Computed values

With PBE, we obtain for InAl2N3 (Cmc21) (+2% biaxial strain in the (001) plane, other dimensions held) an effective mass of electrons of 0.23 m₀. Calculations on ordered Zr0.5Ti0.5Cl4 (#3) with GLLB-SC (remark: doubtful) yield an effective mass of electrons of 6.94 m₀. With optB88-vdW, we obtain for Cd6SeTe5 (#156) an effective mass of electrons of 0.05 m₀. Calculations on ordered ZrS1.25Se0.75 (#8) with r2SCAN yield an effective mass of electrons of 0.26 m₀. With PBEsol, we obtain for the lithium indium sulfide LiInS2 (#156) an effective mass of electrons of 0.17 m₀. With r2SCAN+rVV10, we obtain for Pb2SnSeTe2 (#156) an effective mass of electrons of 0.14 m₀. With PBEsol, we obtain for the indium gallium aluminum nitride InGa3Al2N6 (#8) (+1.5% (010) biaxial strain) an effective mass of electrons of 0.18 m₀. With PBEsol, we obtain for ordered Ba0.5Sr0.5TiO3 (#225) (+1.5% axial strain in the [111] direction) an effective mass of electrons of 0.56 m₀. With PBEsol, we obtain for ScInN2 (C2/m) an effective mass of electrons of 0.44 m₀. With r2SCAN, we obtain for orthorhombic TiCaO3 (#62) (+2% (001) biaxial strain) an effective mass of electrons of 0.75 m₀. With LDA, we obtain for Na2O (Pnma) an effective mass of electrons of 0.28 m₀. In the lab, BP (F-43m) shows an electron mass of 0.67 m_e (zincblende, 300 K). Calculations on zinc-blende BP (F-43m) with PBEsol yield an effective mass of electrons of 0.31 m₀. Calculations on ZrHfSiO6 (P2) (at 2 GPa) with PBEsol yield an effective mass of electrons of 0.60 m₀. With PBE+D3(BJ), we obtain for the calcium bismuth iodide Ca4BiI5 (#139) an effective mass of electrons of 0.40 m₀. Calculations on ordered Sn0.25Ge0.25Si0.5O2 (#1) (+0.75% axial strain in the [001] direction) with PBEsol yield an effective mass of electrons of 1.02 m₀. Calculations on HfSi2O6 (#21) with PBEsol yield an effective mass of electrons of 0.57 m₀.